DFT results

r²SCAN predicts that BrCl5Cs2Sn2 [#8] has an average volume per atom of 34.6 A^3/atom.

MACE-MPA-0 (machine-learned potential) gives YAu2AgGa2 [P-3m1] a min. optical phonon freq. at Γ (imag. as negative) of 42.30 cm⁻¹.